Computed values

At the r²SCAN level, Ca3SeC3 (P-6m2) shows a median optical excitation energy of 5.649 eV. At the GW (G0W0 from PBEsol) level, Os4Si3Ge (R3) shows a median optical excitation energy of 3.735 eV.